| formula | symmetry | case | method | remark | result |
|---|---|---|---|---|---|
| uncovered (0001) face of cobalt | - | C atom (in C2H5Zn; bonded to 3 H and C) of the adsorbed product of the step ZnEt2 → ZnEt* + Et*, coverage 1.19 per nm² | r²SCAN on r²SCAN+rVV10 geometries | the product may have lower forms; the hole is probably overscreened in this small cell; a charge-transfer final state, so the main line may lie higher | Bader charge of C with the core hole (hole charge included) -1.08 e; Bader electrons gained by the adsorbate upon core-hole creation (overestimates the charge transfer) 0.60 |
| reaction Mo((CH3)3CN)2(N(CH3)2)2* → Mo((CH3)3CN)2(CH3NCH2)(N(CH3)2)* + H* on Si-terminated tetragonal MoSi2(112) precovered with 4.8 Cl per nm² | - | 1.65 nm² cell | optB88-vdW//rev-vdW-DF2 | the same calculation in rev-vdW-DF2 missed its lab check on clean surfaces' barriers; the surface itself rearranges; the layer rearranges into a higher form than its reference, and a lower one may exist; it binds differently on the clean surface | transition-state destabilization relative to the clean surface, both energies referenced to the gas (positive = less stable) 1.50 eV |
| amorphous In-Ga-Zn oxide (In:Ga:Zn = 1:2:1) | - | O atom (bonded to 1 In and 2 Ga; 3.95 Å from the defect) at an O vacancy with two H 2.2 and 4.7 Å away (charge +2; as one H on metal and a hydroxyl; the missing O was bonded to 2 In, 1 Ga and 1 Zn; the metals nearest to the vacant site are Zn at 2.0 Å, Ga at 2.1 Å, In at 2.5 Å, In at 2.9 Å and Ga at 3.2 Å) | HSE06 on r²SCAN geometries | such values missed their lab check; a learned potential made the glass | ¹⁷O quadrupole coupling C_Q (eQV_zz/h) 5.02 MHz |
| an O vacancy near the interface of monoclinic HfO2(001) on amorphous SiO2 | - | 6.0 Å into the amorphous SiO2 from interface 1, total charge 0, reaction: Si-Si + HCl → Si-Cl + H-Si | RPBE | one path at one site in one model; not checked against measurements | activation energy for the reverse reaction, Ea,r 1.79 eV |
| hydroxylated (0001) surface of hexagonal La2O3 with 10.0 OH groups per nm² | - | F atom (bonded to 3 La of the surface) of reacted XeF2 (split into Xe (with no bond to the surface) and 2 × F (on La)), coverage 0.83 per nm² | r²SCAN on r²SCAN+rVV10 geometries | one of several forms of this termination; the surface is metastable, as it has a lower form; other products may be lower | Bader effective charge of fluorine in the ground state -0.82 e |
| clean (001)-oriented monoclinic HfO2 surface | - | F atom (bonded to S; one of 5 alike) of intact adsorbed SF6, coverage 0.95 per nm² | r²SCAN ΔSCF on r²SCAN+rVV10 geometries | not checked against measurements; the surface is metastable, as it has a lower form; less sure, as electrons probably drifted into a level that the hole pulls down | F 1s XPS chemical shift referenced to the F atom bonded to S in the free SF6 molecule -0.34 eV; final-state relaxation contribution to the F 1s chemical shift from fluorine bonded to sulfur in the free SF6 molecule -1.38 eV |
| amorphous SiO2 with 4.1 OH per nm² | - | band of the Si-O stretch of O bonded to Hf and Si (mixed with the Si-O stretch of OH bonded to Si; the lower in wavenumber of 2 such; 4 modes per cell) at the reacting site after the step O-H* + (O)2Hf(C5H5)(NMe2)* → (O)3Hf(C5H5)* + HNMe2 (earlier: HfCp(NMe2)3 binds at O-H and loses NMe2 as HNMe2, then the grafted group loses NMe2 as HNMe2 to another O-H), 1.5 nm² cell | r²SCAN+rVV10 | such values missed their lab check in r2SCAN+rVV10; one small patch, and a learned potential made the glass; the product may have lower forms | ν̃_harm of the band's lowest-wavenumber component 909 1/cm; max. harmonic freq. in the band 959 1/cm; harmonic infrared absorption frequency for surface-normal polarisation 954 1/cm; ν̃_harm for in-plane polarised light 944 1/cm |
| Y-for-Ir substitution in amorphous Ir45Ta55 | - | mean over sites | RPBE on r²SCAN geometries | not checked against measurements; a learned potential made the glass; only 2 sites gave a value | site-substitution energy against elemental bulk Y and Ir 2.29 eV |
| R3m InGaZnO4 with 25% of the In atoms replaced by Pb (3.1×10²¹ cm⁻³) | - | crystal with Ga and Zn in separate layers, periodic array of neutral dopants, at the undoped r2SCAN lattice, no spin-orbit coupling | HSE06 on r²SCAN geometries | not checked against measurements; its carriers are neither clearly free nor bound | ΔE_VBM (doped minus undoped, host cores aligned) -0.014 eV; spectral weight retained by the valence band edge 98 %; Pb share of the VB edge 0.2 % |
| third transition state in the aqueous cleavage of the Si-H bond of SiH2(OH)-H by OH⁻ | - | 3 further explicit waters, etchant at 1 mol/L, associative path; at this point: H transfer | ωB97M-V/SMD//B3LYP-D4 | - | partial charge on the central Si from IAO population analysis 1.35 e; IAO charge on the leaving H -0.42 e |
| a-In–Ga–Zn–O with cation ratio In:Ga:Zn = 4:1:1 | - | O atom (bonded to 2 In and 1 Ga; 3.06 Å from the defect) at an O vacancy with one H 3.7 Å away (charge -1; as H on metal; the missing O was bonded to 4 In; the metals nearest to the vacant site are Ga at 1.7 Å, In at 1.7 Å, In at 1.8 Å, In at 3.2 Å and Zn at 3.6 Å) | LAK on r²SCAN geometries | such values missed their lab check; a learned potential made the glass; it may ionize in a larger cell; metals trap two of the electrons, and in HSE06 such forms are almost never as stable as charge +1; the sign means little, as η is near 1 | ¹⁷O quadrupole coupling C_Q (eQV_zz/h) -3.21 MHz |
| Si (elemental silicon) | - | Bi substitutional complexed with an Au substitutional, in its lowest form at each charge | r²SCAN | the spin is unsure | relaxation volume at charge +1, Fermi level at the top of the valence band 19.2 Å³; Ω_rel for q = +1 with EF at the conduction-band minimum 16.3 Å³; (dE_f/dε_∥)_min over orientations, (001) biaxial strain, tension positive, q = +1, EF = E_VBM -189 meV/%; maximum dE_f/dε over defect orientations for biaxial tensile strain in the (001) plane, q = +1, EF at the VBM -61 meV/%; lowest slope of formation energy vs. tensile strain among defect orientations, uniaxial stress along [110], charge +1, Fermi level at the valence band maximum -105 meV/%; maximum strain derivative of the defect formation energy over orientations, uniaxial tension along [110], charge state +1, Fermi level at the VBM 19 meV/% |
| α-quartz germanium(IV) oxide | - | interstitial H atom complexed with Al replacing Ge, charge 0, C1 symmetry, local vibrational mode: the 3rd highest of 6, in a phonon gap | HSE06 at r²SCAN's lattice | its lab check passed, but had no case like this | vibrational frequency in the harmonic approximation 680 1/cm |
| BN (boron nitride) | #216 | Si replacing B complexed with C replacing N, in its lowest form at each charge | HSE | not checked against measurements | ε(+1/0) − E_VBM at ΔV/V = -1.5% (hydrostatic) 0.002 eV |
| zinc-blende GaAs | F-43m | Ga on As's site next to a vacancy of As, charge 0, spin 1/2, about C1 symmetry, nucleus: Ga with 3 As at 2.43 to 2.51 Å and 1 Ga at 2.48 Å, 2.48 Å from the atom with the most spin | DD-PBE0 on HSE06 geometries | the isotropic part lacks core polarization | ⁶⁹Ga isotropic hyperfine coupling 437 MHz; anisotropic part (A∥ − a_iso)/2 of the ⁶⁹Ga hyperfine interaction 34.8 MHz |
| interstitial O defect near the a-Al2O3/β-Ga2O3 interface with (-201) orientation | - | 0.7 Å into the β-Ga2O3 from interface 1, bonded to 3 Ga at charge +1, bonded to 3 Ga at charge -2 | TASK | one site in one model; the defect moves or rebonds away from this site; its depth differs with its charge; the same calculation in HSE06 missed its lab check | effective correlation energy U (negative for negative-U behavior), charge state 0 2.06 eV |
| Sn–N bond cleavage in SnF3-NHSn(OH)3 (a cluster model of an oxidized tin nitride surface) by HF2⁻ in aqueous solution | - | 3 further explicit waters, etchant at 1 mol/L, a path on which the metal first binds the new group | r²SCAN-D4/SMD//B3LYP-D4 | this method missed its lab check; the change with temperature is unreliable; the metal has fewer neighbors than in many solids, so may react far more easily than its film; the metal may hold too few waters; ωB97M-V's barriers on metals are below measured ones; forms with a further bridge, which can be much lower, were left out | log10(k_Eyring/s⁻¹) per bond at 80 °C with 1 mol/L etchant -3.5 |
| AuAl2 (gold dialuminide) | #225 | Ni replacing Al | r²SCAN | - | q_Bader(Ni) 0.08 e; local magnetic moment on Ni 0 Bohr magnetons; V_rel -3.7 Å³; minimum Ni-Au distance 2.62 Å; minimum Ni-Al distance 2.95 Å |
| single Sn adatom at a close-packed step on vicinal Cu(100) | - | - | GGA-PBEsol | - | energy change on moving from the terrace to the foot of the step -0.429 eV |
| aqueous Hf(OH)3-OHf(OH)3 + H3PO4 reaction (Hf–O cleavage, HfO2 cluster model) | - | 6 further explicit waters, etchant at 1 mol/L, a path on which the metal first binds the new group | ωB97M-V/SMD//B3LYP-D4 | this method missed its lab check; a lower path may exist; rough, as its top isn't a saddle; the metal has fewer neighbors than in many solids, so may react far more easily than its film; the metal may hold too few waters; ωB97M-V's barriers on metals are below measured ones; forms with a further bridge, which can be much lower, were left out | gas-phase electronic energy term in the Gibbs free energy barrier ΔG‡ at 25 °C 13.3 kJ mol⁻¹; implicit solvation contribution to the free energy barrier at 25 °C 39.6 kJ mol⁻¹; zero-point component ΔE_ZPE of the Gibbs activation energy at 25 °C -1.9 kJ mol⁻¹; finite-temperature enthalpy correction to the Gibbs free energy barrier (without ZPVE) at 25 °C -1.2 kJ mol⁻¹; entropic component of the activation free energy (−TΔS, 25 °C) 2.3 kJ mol⁻¹ |
| protonolysis reaction TiHCl3(g) + H2(g) → TiH2Cl2(g) + HCl(g) | - | - | PBE0-D3(BJ)//ωB97X-D3(BJ) | the same calculation in ωB97M-V missed its lab check on transition metals' reaction enthalpies | 298 K reaction enthalpy 185.2 kJ mol⁻¹ |
| tetragonal P42/nmc Hf0.5Zr0.5O2 with Mg substituting 6.25% of the cation sites and charge-compensating vacancies on 3.12% of the O sites | - | clamped to the polar phase's (001) plane at -2% biaxial strain, in its own lowest orientation, one quasi-random Hf15Zr15Mg2O62 cell | r²SCAN+rVV10 | - | σin-plane, mean (+ tensile, − compressive) -3.9 GPa |
| product complex of the gas-phase reaction Al(CH3CH(CH3)O)(CH3)2 + SiF(OSiH3)3 → Al(CH3CH(CH3)O)(CH3)F + Si(CH3)(OSiH3)3 | - | singlet; second reactant: a molecular model of a fluoride; surface modeled: silica | ωB97X-D3(BJ) | - | Al–C distance (bond broken in the reaction) 4.16 Å; MBO(Al–C) for the bond broken during the reaction 0.00; Si–F distance (bond broken in the reaction) 3.42 Å; MBO(Si–F) for the bond broken during the reaction 0.00; separation of the aluminum and fluorine atoms between which the reaction forms a bond 1.68 Å; Mayer bond order for the aluminum–fluorine bond established in the course of the reaction 1.02 |
| α-aluminum(III) oxide | - | Ca replacing Al complexed with Ca replacing Al, charge -1, spin 1/2, about C1 symmetry | DD-PBE0 on HSE06 geometries | - | net spin magnetization summed over all Al sites -0.01 electrons; net spin magnetization summed over all Ca sites 0.01 electrons; net spin magnetization summed over all O sites 1.00 electrons |
| [CH3][N]1[Si]2[N]([CH3])[C]12[CH3]* → cyclo[C(CH3)N(CH3)SiN(CH3)]* on ruthenium (10-11) | - | - | harmonic transition-state theory on rev-vdW-DF2 | this method missed its lab check on barriers; a bond is so stretched that an adsorbate may be little more than its pieces; further bonds break past the saddle | log₁₀ of the forward rate constant kf (s⁻¹) at 200 °C 11.4; log₁₀ of the forward rate constant kf (s⁻¹) at 300 °C 11.7; log₁₀ of the forward rate constant kf (s⁻¹) at 400 °C 11.9 |
| interstitial O near the interfaces of Hf0.5Zr0.5O2 on an interfacial SiO2 layer on Si(001) | - | 0.3 Å into the amorphous Hf0.5Zr0.5O2 from interface 2, the first interface of SiO2 with Hf0.5Zr0.5O2, bonded to 1 Hf + 1 O + 1 Zr at charge 0, bonded to 1 Si + 1 Zr at charge -2 | HSE | one site in one model; one charge is only metastable; the defect moves or rebonds away from this site; this method missed its lab check | (0/-2) charge transition level above the Si VBM -0.90 eV; (0/-2) charge transition level below the CBM of Si 2.02 eV; (0/-2) charge transition level above the VBM of amorphous SiO2 2.58 eV; trap depth below the conduction band of amorphous SiO2, 0/-2 transition 4.89 eV; (0/-2) charge transition level above the VBM of amorphous Hf0.5Zr0.5O2 2.21 eV; trap depth below the conduction band of amorphous Hf0.5Zr0.5O2, 0/-2 transition 3.10 eV |
| CH2CHCH2 adsorbed on Ni/Si-terminated NiSi(010) (axes b < a < c) | - | - | rev-vdW-DF2 | this method missed its lab check | formation energy referenced to gas-phase CH4 and H2 1.59 eV |
| Si2H6 adsorbed on Si-terminated IrSi(011) (axes b < a < c) precovered with 7.6 Si per nm² | - | 1.57 nm² cell | optB88-vdW//rev-vdW-DF2 | the same calculation in rev-vdW-DF2 missed its lab check on clean surfaces | adsorption energy (negative values indicate binding) -0.51 eV |
| aqueous-phase conversion of [Pt(CH3N5)(OH)(H2O)2]⁺ to [Pt(CH2N5)(OH)(H2O)2] with release of H⁺ | - | ligand, in any protonation state: 5-aminotetrazolate | ωB97M-V/SMD//B3LYP-D4 with no outer waters and a literature proton hydration energy | this method missed its lab check; the method's mean absolute error on like measurements is 4.1 log units | negative base-10 logarithm of the acid dissociation constant at 25 °C 1.8; ΔrG° at 25 °C 10.3 kJ mol⁻¹ |
| substitutional CO on the S site in freestanding single-layer 1T-HfS2 | - | - | r²SCAN+rVV10 with spin–orbit coupling | the same atoms are lower as another defect; one charge is never the lowest in HSE06 (negative U); such values missed their lab check | (0/+) defect level above the top of the valence band 0.48 eV; (0/+) defect level below the bottom of the conduction band 1.08 eV; vacuum-aligned ε(+1/0) -6.16 eV |
| six-coordinate site of α-AlF3(01-12) | - | reaction Al* + 3 F* + HBr(g) → Al vacancy + AlF2Br(g) + HF(g) at a top Al atom (originally bonded to 6 F), 1.92 nm² cell | ωB97M-V//r²SCAN+rVV10 | r2SCAN+rVV10 missed its lab check on which materials etch | net reaction energy per atom removed 5.74 eV |
| anatase titanium(IV) oxide | - | Cr replacing Ti, net spin 1 μB at charge +3 and 2 μB at charge +2 | HISS | the same atoms are lower as another defect; the spin is unsure; such values missed their lab check | free-to-bound emission linewidth at 0 K (electron capture in charge state +3) 0.58 eV |